Computed values

[an optimally tuned hybrid (PBE-based)] CsCl-type thallium iodide: tuned short-range exact-exchange mixing parameter = 35.1 %, WF spread Ω for the orbital used to tune the hybrid = 4.53 Å²
[an optimally tuned hybrid (PBE-based)] defect chalcopyrite cadmium gallium telluride (No. 82): tuned short-range exact-exchange mixing parameter = 30.2 %, WF spread Ω for the orbital used to tune the hybrid = 3.43 Å²
[an optimally tuned hybrid (PBE-based)] ilmenite sodium bismuthate (No. 148): tuned short-range exact-exchange mixing parameter = 19.4 %, WF spread Ω for the orbital used to tune the hybrid = 0.93 Å²
[an optimally tuned hybrid (PBE-based)] rhombohedral KNa2BiF6 (No. 146): tuned short-range exact-exchange mixing parameter = 42.8 %, WF spread Ω for the orbital used to tune the hybrid = 5.47 Å²
[an optimally tuned hybrid (PBE-based)] chalcopyrite magnesium silicon arsenide: tuned short-range exact-exchange mixing parameter = 28.8 %, WF spread Ω for the orbital used to tune the hybrid = 3.28 Å²
[an optimally tuned hybrid (PBE-based)] Cs3(N3)Te (Cm): tuned short-range exact-exchange mixing parameter = 38.2 %, WF spread Ω for the orbital used to tune the hybrid = 3.82 Å²
[an optimally tuned hybrid (PBE-based)] YSiF7 (P21): tuned short-range exact-exchange mixing parameter = 43.7 %, WF spread Ω for the orbital used to tune the hybrid = 0.66 Å²
[an optimally tuned hybrid (PBE-based)] zavaritskite (bismuth oxyfluoride): tuned short-range exact-exchange mixing parameter = 18.8 %, WF spread Ω for the orbital used to tune the hybrid = 2.33 Å²
[an optimally tuned hybrid (PBE-based)] cubic MgI2 (magnesium iodide) (No. 227): tuned short-range exact-exchange mixing parameter = 45.7 %, WF spread Ω for the orbital used to tune the hybrid = 2.41 Å²
[an optimally tuned hybrid (PBE-based)] Ruddlesden–Popper Cs2SnI2Cl2: tuned short-range exact-exchange mixing parameter = 48.3 %, WF spread Ω for the orbital used to tune the hybrid = 2.56 Å²
[an optimally tuned hybrid (PBE-based)] rock-salt rubidium bromide: tuned short-range exact-exchange mixing parameter = 53.3 %, WF spread Ω for the orbital used to tune the hybrid = 1.92 Å²
[an optimally tuned hybrid (PBE-based)] orthorhombic Rb2CuTaS4 (No. 22): tuned short-range exact-exchange mixing parameter = 28.7 %, WF spread Ω for the orbital used to tune the hybrid = 2.27 Å²
[an optimally tuned hybrid (PBE-based)] SrAg2SiS4 (I-42m): tuned short-range exact-exchange mixing parameter = 30.0 %, WF spread Ω for the orbital used to tune the hybrid = 2.05 Å²
[an optimally tuned hybrid (PBE-based)] tetragonal Th2O3Se (No. 129): tuned short-range exact-exchange mixing parameter = 32.2 %, WF spread Ω for the orbital used to tune the hybrid = 2.70 Å²
[an optimally tuned hybrid (PBE-based)] cubic Ba2CaWO6 (barium calcium tungstate) (No. 225): tuned short-range exact-exchange mixing parameter = 22.2 %, WF spread Ω for the orbital used to tune the hybrid = 1.44 Å²
[an optimally tuned hybrid (PBE-based)] BiAlO3 (Cm): tuned short-range exact-exchange mixing parameter = 22.4 %, WF spread Ω for the orbital used to tune the hybrid = 1.75 Å²